Mg4PdPtCu6 [R-3m] (superlattice with a 2 + 2 repeat) was studied in DFT-PBEsol, where its average DOS within approximately ±0.4 eV of the Fermi level equals 0.325 states/eV per atom.
θ-TaN was studied in DFT-PBEsol, where its average DOS within approximately ±0.4 eV of the Fermi level equals 0.063 states/eV per atom.
NbVReMoB4 [Cm] (superlattice with a 1 + 1 repeat) was studied in r2SCAN-L, where its average DOS within approximately ±0.4 eV of the Fermi level equals 0.447 states/eV per atom.
AgRhCo [Pmm2] was studied in TM, where its average DOS within approximately ±0.4 eV of the Fermi level equals 1.006 states/eV per atom, its DOS spin polarization near EF equals -33.38 % and its highest spin moment of any atom equals 1.986 μ_B.
Within AM05, ordered Cr5Sn0.5Ge0.5 [Cmmm] (superlattice with a 1 + 1 repeat) is found to have an average DOS within approximately ±0.4 eV of the Fermi level of 0.742 states/eV per atom.
TiRhCu2Ni2 [P-4m2] (superlattice with a 2 + 2 repeat) was studied in WC (remark: doubtful: the average over energy may be far from the value at the Fermi level itself, and can even change the other way), where its average DOS within approximately ±0.4 eV of the Fermi level equals 0.904 states/eV per atom.
Y2SiGe [Amm2] (1 + 1 superlattice) was studied in optB86b-vdW, where its average DOS within approximately ±0.4 eV of the Fermi level equals 0.533 states/eV per atom.
VCoSi [P6_3/mmc] was studied in DFT-HSE06, where its average DOS within approximately ±0.4 eV of the Fermi level equals 0.622 states/eV per atom.
YNiCuZn [R3m] was studied in TASK, where its average DOS within approximately ±0.4 eV of the Fermi level equals 0.502 states/eV per atom.
Within LAK, In2S [R-3m] is found to have an average DOS within approximately ±0.4 eV of the Fermi level of 0.286 states/eV per atom.
Within DFT-PBEsol, Lu3InC [Pm-3m] (remark: doubtful: the average over energy may be far from the value at the Fermi level itself, and can even change the other way) is found to have an average DOS within approximately ±0.4 eV of the Fermi level of 0.286 states/eV per atom.
MnCoZn2 [P4/mmm] was studied in r2SCAN-L, where its average DOS within approximately ±0.4 eV of the Fermi level equals 0.582 states/eV per atom, its DOS spin polarization near EF equals -49.31 % and its highest spin moment of any atom equals 3.307 μ_B.
ordered TiSe0.5S0.5 [P-6m2] (superlattice with a 1 + 1 repeat) was studied in HSE12s, where its average DOS within approximately ±0.4 eV of the Fermi level equals 0.166 states/eV per atom.
Within LAK, Co2HfSi2 [I4/mmm] is found to have an average DOS within approximately ±0.4 eV of the Fermi level of 0.425 states/eV per atom.
Au8CuAgIn2 [Pmma] (2 + 2 superlattice) was studied in WC, where its average DOS within approximately ±0.4 eV of the Fermi level equals 0.293 states/eV per atom.
Within SCAN+rVV10, Ta2Co [I4/mcm] is found to have an average DOS within approximately ±0.4 eV of the Fermi level of 0.857 states/eV per atom.